DFT results

Q: What does PBE+D3(BJ) give for CuBiTe<sub>2</sub> (space group P-4m2, no. 115)?
A: The mean density of states in a window of roughly ±0.2 eV centred on E<sub>F</sub> is 0.078 states/eV per atom.

Task: estimate the vdW-DF-cx result for TiNbRu<sub>4</sub>IrAl<sub>3</sub> (space group Amm2, no. 38) (ε<sub>biax</sub> = -2.25% in the (100) plane, all other strains zero) (remark: doubtful).
Answer: mean density of states in a window of roughly ±0.2 eV centred on E<sub>F</sub> 0.388 states/eV per atom

Task: estimate the r2SCAN result for PdNiSi (space group P3m1, no. 156) (+1.5% uniaxial deformation along [1-100]) (remark: doubtful: it relaxed to a cell whose proportions differ from the given one's by over 8%).
Answer: mean density of states in a window of roughly ±0.2 eV centred on E<sub>F</sub> 0.397 states/eV per atom, strain energy per atom 1.169 meV atom⁻¹ and σ (uniaxial, tension positive) 1.973 GPa

Task: estimate the r2SCAN result for CrNbSe<sub>4</sub> (space group Cmmm, no. 65) (at the lattice parameters of CrNbS<sub>4</sub>).
Answer: mean density of states in a window of roughly ±0.2 eV centred on E<sub>F</sub> 0.421 states/eV per atom, spin polarization near the Fermi level 23.81 % and maximum spin magnetic moment on a single atom 2.516 μB

Task: estimate the r2SCAN result for InGa4As2Sb3 (space group R3m) (remark: doubtful).
Answer: mean density of states in a window of roughly ±0.2 eV centred on E<sub>F</sub> 0.017 states/eV per atom

Task: estimate the PBE result for Co4TiZrSi4 (space group C2/m).
Answer: mean density of states in a window of roughly ±0.2 eV centred on E<sub>F</sub> 0.510 states/eV per atom

Task: estimate the optB88-vdW result for SnTaTe<sub>4</sub> (space group P-6m2, no. 187).
Answer: mean density of states in a window of roughly ±0.2 eV centred on E<sub>F</sub> 0.885 states/eV per atom

Task: estimate the vdW-DF-C09 result for PdNiIn<sub>2</sub>Sn<sub>4</sub> (space group P-3m1, no. 164).
Answer: mean density of states in a window of roughly ±0.2 eV centred on E<sub>F</sub> 0.417 states/eV per atom

Q: What does LDA give for Pd<sub>6</sub>GeSi<sub>2</sub> (space group P-62m, no. 189)?
A: The mean density of states in a window of roughly ±0.2 eV centred on E<sub>F</sub> is 0.197 states/eV per atom.

Q: What does revTPSS give for MoAg (space group Cmmm, no. 65)?
A: The mean density of states in a window of roughly ±0.2 eV centred on E<sub>F</sub> is 0.670 states/eV per atom and the mean carrier speed at the Fermi energy is 5.669 10⁵ m/s.

Q: What does PBEsol give for TiMo<sub>5</sub> (space group P4/mmm, no. 123) (+2% uniaxial deformation along [100]) (remark: doubtful: the k-mesh, or the interpolation on it, may be too coarse)?
A: The mean density of states in a window of roughly ±0.2 eV centred on E<sub>F</sub> is 0.557 states/eV per atom.

Q: What does LAK give for CaF2-type cobalt disilicide (external pressure of 6 GPa)?
A: The mean density of states in a window of roughly ±0.2 eV centred on E<sub>F</sub> is 0.316 states/eV per atom and the mean carrier speed at the Fermi energy is 7.933 10⁵ m/s.

Task: estimate the PBE result for Mn<sub>2</sub>Co<sub>4</sub>GeSb (space group R-3m, no. 166).
Answer: mean density of states in a window of roughly ±0.2 eV centred on E<sub>F</sub> 0.303 states/eV per atom, spin polarization near the Fermi level 57.24 % and maximum spin magnetic moment on a single atom 3.119 μB

Q: What does r2SCAN give for TaSiCSn (space group Pmm2, no. 25) (-2.4% biaxial strain parallel to (001))?
A: The mean density of states in a window of roughly ±0.2 eV centred on E<sub>F</sub> is 0.425 states/eV per atom and the mean carrier speed at the Fermi energy is 4.884 10⁵ m/s.

Q: What does PBE+D3(BJ) give for SbVS<sub>4</sub> (space group P-6m2, no. 187)?
A: The mean density of states in a window of roughly ±0.2 eV centred on E<sub>F</sub> is 0.524 states/eV per atom, the spin polarization near the Fermi level is -28.64 % and the maximum spin magnetic moment on a single atom is 0.749 μB.

Task: estimate the LDA result for NiW (space group Pmm2) (-1.5% biaxial strain in the (001) plane, other dimensions held).
Answer: mean density of states in a window of roughly ±0.2 eV centred on E<sub>F</sub> 0.882 states/eV per atom

Task: estimate the PBEsol result for TlBiS<sub>2</sub> (thallium bismuth sulfide) (space group R-3m, no. 166) (at the lattice parameters of TlInS<sub>2</sub>).
Answer: mean density of states in a window of roughly ±0.2 eV centred on E<sub>F</sub> 0.054 states/eV per atom

Task: estimate the LDA result for C15 HfW2 (space group Fd-3m).
Answer: mean density of states in a window of roughly ±0.2 eV centred on E<sub>F</sub> 0.436 states/eV per atom

Q: What does PBE give for Pd2Zn3 (space group P4/mmm)?
A: The mean density of states in a window of roughly ±0.2 eV centred on E<sub>F</sub> is 0.233 states/eV per atom.

Task: estimate the PBEsol result for Ruddlesden-Popper Sr<sub>2</sub>MoO<sub>4</sub> (-1.6% biaxial strain parallel to (100)).
Answer: mean density of states in a window of roughly ±0.2 eV centred on E<sub>F</sub> 0.367 states/eV per atom, strain energy per atom 7.520 meV atom⁻¹ and mean biaxial stress (tension positive) -5.587 GPa

Task: estimate the PBE+D3(BJ) result for 1T-platinum ditelluride (+2% biaxial strain parallel to (10-10)).
Answer: mean density of states in a window of roughly ±0.2 eV centred on E<sub>F</sub> 0.435 states/eV per atom, strain energy per atom 7.031 meV atom⁻¹ and mean biaxial stress (tension positive) 2.292 GPa

Task: estimate the PBE result for HfMoCN (space group P3m1).
Answer: mean density of states in a window of roughly ±0.2 eV centred on E<sub>F</sub> 0.370 states/eV per atom and mean carrier speed at the Fermi energy 3.800 10⁵ m/s

Q: What does AM05 give for Ru9Rh (space group P-6m2) (-3% biaxial strain in the (0001) plane)?
A: The mean density of states in a window of roughly ±0.2 eV centred on E<sub>F</sub> is 0.795 states/eV per atom.

Task: estimate the RPBE result for rock salt titanium nitride (space group Fm-3m, no. 225).
Answer: mean density of states in a window of roughly ±0.2 eV centred on E<sub>F</sub> 0.439 states/eV per atom, mean carrier speed at the Fermi energy 6.848 10⁵ m/s, modulus of rigidity (Hill average) 176.1 GPa, Young's modulus (Voigt–Reuss–Hill average) 431.5 GPa, elastic tensor component C<sub>11</sub> 538.1 GPa and elastic tensor component C<sub>12</sub> 123.3 GPa
Experimentally, it has a shear modulus of 173 GPa (Brillouin scattering), a Young's modulus of 450 GPa (298 K), a C11 of 625 GPa (cubic) and a C12 of 165 GPa (cubic).